DFT results

The (100) surface of TiGeSb (space group P4/nmm) (3.7 Å film) was studied in PBEsol, where its work function φ equals 4.39 eV.
Within LDA, an atomically thin sheet of MoZrS4 (space group Pmmn) (2-layer-thick film) is found to have a work function φ of 6.37 eV.
A slab model of the (0001) surface of Sc2O3 (roughly 7 Å in thickness, outermost O sites occupied by S) was studied in rSCAN (remark: doubtful), where its work function φ equals 5.78 eV.
The (010) surface of NiPdSi2 (space group P2_1/m) (d_slab = 6.8 Å) was studied in PBE, where its work function φ equals 4.62 eV.